Compound	Space group	Theory	Remark	Average electron effective mass [mₑ]
Mo1 S1 Se3 W1	P3m1, trigonal	rev-vdW-DF2	doubtful	0.57